Simulation summary

When Si on B's site next to Si on B's site in BN (F-43m) (charge +1, spin 1/2, about C2v symmetry, nucleus: B with 4 N at 1.53 to 1.58 Å, 2.55 Å from the atom with the most spin, mean of 2 alike) is calculated with r2SCAN on HSE06 geometries (remark: in a test radical the isotropic part was over 25% off the all-electron value), the a_iso(¹¹B) is 7.34 MHz and the A_dip(¹¹B) (A∥ = A_iso + 2A_dip) is 1.32 MHz.